According to r2SCAN meta-GGA, La4S7 (I-42m) has an average volume per atom of 24.5 Å^3/atom.
At the r2SCAN meta-GGA level, lanthanum dialuminide (Imma) shows a saturation magnetisation μ_0M_s of 0.10 T and a spin polarization at the Fermi level of -32 %.
At the r2SCAN meta-GGA level, BaMnCm2S5 (I4/mcm) shows a linear pressure coefficient of Eg of -44.8 meV/GPa, a calculated V(dE_g/dV) of 2.87 eV, a calculated direct band gap deformation potential ∂Eg,dir/∂ln V of 2.16 eV, a log-log slope of magnetic moment versus volume of 0.07 and a K of 64.2 GPa.
At the r²SCAN+rVV10 level, SnNb4Se8 (C2/m) shows an average interband ε₂ between 800 and 2500 nm of 5.2.
At the r²SCAN+rVV10 level, BaYAgTe2S (Cmcm) shows a shear modulus of 28.2 GPa, a Young's modulus E of 70.8 GPa, a negative ratio of transverse to axial strain of 0.25, a crystal density of 5.93 g/cm^3, a K of 47.4 GPa and a universal elastic anisotropy (AU) of 0.13.
According to r2SCAN meta-GGA, SrRuIn4 (Cmcm) has a nearest-neighbour Ru–In distance of 2.66 angstrom, a nearest-neighbour spacing d(In–In) of 2.98 angstrom and a nearest-neighbour Sr–In distance of 3.38 angstrom.
At the r2SCAN meta-GGA level, Sc2TiCo5Si2 (P4/mbm) shows an orbital-resolved DOS at EF for Sc 3d (eV⁻¹ per Sc atom) of 0.17, an orbital-resolved DOS at EF for Ti 3d (eV⁻¹ per Ti atom) of 0.28, an orbital-resolved DOS at EF for Co 3d (eV⁻¹ per Co atom) of 0.15 and an orbital-resolved DOS at EF for Si 3p (eV⁻¹ per Si atom) of 0.14.
According to r2SCAN meta-GGA, Sr2O(SO4) (C2/m) has a nearest-neighbour S–O distance of 1.47 angstrom and a nearest-neighbour Sr–O distance of 2.27 angstrom.
According to r2SCAN meta-GGA, Y2GeSi (Pmc21) has an Y 4d orbital occupancy per atom of 2.2, a mean energy of the filled yttrium 4d states measured from the Fermi level of -2.11 eV, a Ge 4s orbital occupancy per atom of 1.3, a mean energy of the filled germanium 4s states measured from the Fermi level of -9.01 eV, a Ge 4p orbital occupancy per atom of 3.0 and a mean energy of the filled germanium 4p states measured from the Fermi level of -3.01 eV.
At the r2SCAN meta-GGA level, Cu3Zn5 (Cmmm) shows an interband imaginary permittivity ε″ at 3 eV of 16 and an interband imaginary permittivity ε″ at 5 eV of 4.9.
According to r2SCAN meta-GGA, Ta2Nb3Au (P4/mmm) has an interband imaginary permittivity ε″ at 0.5 eV of 118, an interband imaginary permittivity ε″ at 0.75 eV of 71, an interband imaginary permittivity ε″ at 1 eV of 51, an interband imaginary permittivity ε″ at 1.25 eV of 37, an interband imaginary permittivity ε″ at 1.5 eV of 26 and an interband imaginary permittivity ε″ at 2 eV of 18.
According to r2SCAN meta-GGA, Sc4RuTe (P21/m) has a DOS at EF with SOC of 0.74 per eV per atom.
According to HSE06 hybrid DFT, Li3NpS4 (P2/c) has a calculated Eg (direct) of 1.20 eV.
At the r2SCAN meta-GGA level, CsTl2Sc3F12 (R-3m) shows an energy separation between the two highest valence bands of 0.26 eV.
According to r2SCAN meta-GGA, Rh4GaSi3 (R3) has a Rh 4d orbital occupancy per atom of 8.4, a mean energy of the filled rhodium 4d states measured from the Fermi level of -3.25 eV, a Ga 4s orbital occupancy per atom of 1.1, a mean energy of the filled gallium 4s states measured from the Fermi level of -7.63 eV, a Ga 4p orbital occupancy per atom of 2.1 and a mean energy of the filled gallium 4p states measured from the Fermi level of -4.66 eV.
According to r2SCAN meta-GGA, Ba5Si2Te (I4/mcm) has a DOS at EF with SOC of 0.62 per eV per atom.